Simulation summary

According to DFT-r2SCAN, CuSn2Sb3 in Cm, monoclinic ((001)-plane biaxial strain: +0.5%) has a density of electronic states g(E) within roughly 0.4 eV on either side of the Fermi level of 0.197 states/eV per atom, a total energy per atom referenced to zero strain of 0.441 meV atom⁻¹ and a mean in-plane stress σ_∥ (positive = tensile) of 0.495 GPa.
According to SOGGA11, Cu2MgSnS3Se in Cc, monoclinic (remark: doubtful: the average over energy may be far from the value at the Fermi level itself, and can even change the other way) has a density of electronic states g(E) within roughly 0.4 eV on either side of the Fermi level of 0.265 states/eV per atom.
At the DFT-PBEsol level, Pt6Cu8SnPb in P-1, triclinic ((001)-plane biaxial strain: -1.5%) shows a density of electronic states g(E) within roughly 0.4 eV on either side of the Fermi level of 0.344 states/eV per atom, a total energy per atom referenced to zero strain of 4.749 meV atom⁻¹ and a mean in-plane stress σ_∥ (positive = tensile) of -3.671 GPa.
At the optB88-vdW level, Zr2SeS in C2/c, monoclinic shows a density of electronic states g(E) within roughly 0.4 eV on either side of the Fermi level of 0.609 states/eV per atom.
According to HISS, Y2ScZn6Al6 in Fmmm, orthorhombic (+2.4% [001] uniaxial strain) has a density of electronic states g(E) within roughly 0.4 eV on either side of the Fermi level of 0.221 states/eV per atom, a total energy per atom referenced to zero strain of 4.990 meV atom⁻¹ and a uniaxial stress σ (positive in tension) of 3.366 GPa.
At the LAK level, W2Re3S6Se4 in Cm, monoclinic (at 4 GPa) shows a density of electronic states g(E) within roughly 0.4 eV on either side of the Fermi level of 0.277 states/eV per atom.
At the DFT-r2SCAN level, TiW2CrCo8 in P3m1, trigonal shows a density of electronic states g(E) within roughly 0.4 eV on either side of the Fermi level of 1.072 states/eV per atom, a spin polarization near the Fermi level of -31.21 % and a largest on-site spin moment of 3.067 μB.
According to vdW-DF, Sr3Ru2Se7 in I4/mmm, tetragonal has a density of electronic states g(E) within roughly 0.4 eV on either side of the Fermi level of 0.752 states/eV per atom.
According to r2SCAN-L, Ga2Ge2Te7 in C2/m, monoclinic (at the lattice parameters of Sc2Ge2Te7) has a density of electronic states g(E) within roughly 0.4 eV on either side of the Fermi level of 0.566 states/eV per atom.
According to DFT (LDA), Sc8AsPBi6 in Immm (+1% biaxial strain in the (100) plane, other dimensions held) has a density of electronic states g(E) within roughly 0.4 eV on either side of the Fermi level of 0.292 states/eV per atom.
At the DFT-r2SCAN level, Ti5Co6Ni in Immm, orthorhombic (at 4.5 GPa) shows a density of electronic states g(E) within roughly 0.4 eV on either side of the Fermi level of 0.720 states/eV per atom.
According to HISS+SOC, GeSeS in P4/mbm has a density of electronic states g(E) within roughly 0.4 eV on either side of the Fermi level of 0.026 states/eV per atom.
According to DFT-PBEsol, V3MoC4 in Imma, orthorhombic has a density of electronic states g(E) within roughly 0.4 eV on either side of the Fermi level of 0.557 states/eV per atom, a highest zone-center phonon frequency of the computed cell of 696.3 cm⁻¹ and a relative energy vs. P4/mmm ordering of -6.450 meV atom⁻¹.
At the DFT-PBEsol level, Hf3Zr2CrN6 in P2/m, monoclinic (-1% [100] uniaxial strain) shows a density of electronic states g(E) within roughly 0.4 eV on either side of the Fermi level of 0.474 states/eV per atom, a largest on-site spin moment of 0.000 μB, a total energy per atom referenced to zero strain of 1.030 meV atom⁻¹ and a uniaxial stress σ (positive in tension) of -2.106 GPa.
According to PBEsol+U, U4Te3O4 in I4/mmm, tetragonal (+4.5% [001] uniaxial strain) (remark: doubtful) has a density of electronic states g(E) within roughly 0.4 eV on either side of the Fermi level of 0.647 states/eV per atom and a spin polarization near the Fermi level of 88.12 %.
At the DFT-PBEsol level, CaWO3 in Imma, orthorhombic shows a density of electronic states g(E) within roughly 0.4 eV on either side of the Fermi level of 0.441 states/eV per atom.
At the DFT-PBEsol level, La2FeHgO6 in R-3, rhombohedral (ordered, space group R-3, 57% unlike pairs) (remark: doubtful) shows a density of electronic states g(E) within roughly 0.4 eV on either side of the Fermi level of 0.400 states/eV per atom, a spin polarization near the Fermi level of -87.55 % and a largest on-site spin moment of 1.745 μB.
At the r2SCAN+rVV10 level, WCr2PtC in P4/mmm, tetragonal (+1% biaxial strain parallel to (001), zero out-of-plane strain) shows a density of electronic states g(E) within roughly 0.4 eV on either side of the Fermi level of 0.683 states/eV per atom, a largest on-site spin moment of 1.930 μB, a total energy per atom referenced to zero strain of 4.324 meV atom⁻¹ and a mean in-plane stress σ_∥ (positive = tensile) of 5.257 GPa.
According to rVV10, ZrCr2Se8 in P-3m1 has a density of electronic states g(E) within roughly 0.4 eV on either side of the Fermi level of 0.703 states/eV per atom.
At the optPBE-vdW level, MgCd2Sn2Se5 in R3m, rhombohedral (ordered, space group R3m, 30% unlike pairs) shows a density of electronic states g(E) within roughly 0.4 eV on either side of the Fermi level of 0.071 states/eV per atom.
At the DFT-PBEsol level, In4NP2Sb in P3m1, trigonal (ordered, space group P3m1, 10% unlike pairs) shows a density of electronic states g(E) within roughly 0.4 eV on either side of the Fermi level of 0.122 states/eV per atom and a relative energy vs. the P3m1 ordering with 40% heteroatomic pairs of -9.503 meV atom⁻¹.
At the DFT-PBEsol level, InAl5P3Sb3 in P3m1, trigonal (+1.6% biaxial strain parallel to (0001), zero out-of-plane strain) shows a density of electronic states g(E) within roughly 0.4 eV on either side of the Fermi level of 0.072 states/eV per atom, a total energy per atom referenced to zero strain of 5.504 meV atom⁻¹ and a mean in-plane stress σ_∥ (positive = tensile) of 2.137 GPa.
At the DFT-r2SCAN level, Sc4Rh8Zn2CdGa in I4/mmm, tetragonal shows a density of electronic states g(E) within roughly 0.4 eV on either side of the Fermi level of 0.386 states/eV per atom.
At the DFT-r2SCAN level, Ti2Ir3Ru3 in P-3m1, trigonal shows a density of electronic states g(E) within roughly 0.4 eV on either side of the Fermi level of 0.955 states/eV per atom, a shear modulus (VRH average) of 110.2 GPa, a VRH-averaged elastic modulus E of 292.0 GPa, a c11 of 442.5 GPa, a c12 of 226.8 GPa and a c13 of 182.2 GPa.
At the SCAN level, Rh2Al3In3 in Pmc21, orthorhombic (at 6 GPa) shows a density of electronic states g(E) within roughly 0.4 eV on either side of the Fermi level of 0.330 states/eV per atom.
According to SCAN, SrCaPt6Ga4 in P6/mmm (remark: doubtful) has a density of electronic states g(E) within roughly 0.4 eV on either side of the Fermi level of 0.237 states/eV per atom.
According to DFT-HSE06, Pt10PbGe in Pmmm, orthorhombic (at the lattice parameters of Pt10SnPb) has a density of electronic states g(E) within roughly 0.4 eV on either side of the Fermi level of 0.578 states/eV per atom.
According to DFT-HSE06, HfNbSi4C6 in Cm has a density of electronic states g(E) within roughly 0.4 eV on either side of the Fermi level of 0.248 states/eV per atom.
According to DFT-r2SCAN, Cr3Pd7 in C2/m, monoclinic (ferromagnetic configuration) has a density of electronic states g(E) within roughly 0.4 eV on either side of the Fermi level of 1.026 states/eV per atom, a spin polarization near the Fermi level of 60.97 % and a largest on-site spin moment of 3.558 μB.
According to DFT-PBEsol, Y3MnAl3SiGe in P-6 (spins alternating (10-11) planes) has a density of electronic states g(E) within roughly 0.4 eV on either side of the Fermi level of 0.471 states/eV per atom, a largest on-site spin moment of 2.397 μB and an energy relative to the FM-initialized state of -43.11 meV per Mn atom.
According to mBEEF, MnCu2 in Cmcm, orthorhombic has a density of electronic states g(E) within roughly 0.4 eV on either side of the Fermi level of 0.333 states/eV per atom, a spin polarization near the Fermi level of -8.26 % and a largest on-site spin moment of 3.921 μB.
According to DFT-r2SCAN, HfZrTi6Ge4 in Amm2, orthorhombic has a density of electronic states g(E) within roughly 0.4 eV on either side of the Fermi level of 0.928 states/eV per atom.